Simulation summary

Formula; Functional; Valence band offset Ev(film) − Ev(substrate) [eV]; Conduction band offset Ec(film) − Ec(substrate) [eV]
BaF₂(110) (Fm3̄m)/CuInS₂(110) (I4̄2d) interface; r²SCAN+rVV10 with HSE06 band edges; -4.44; 3.21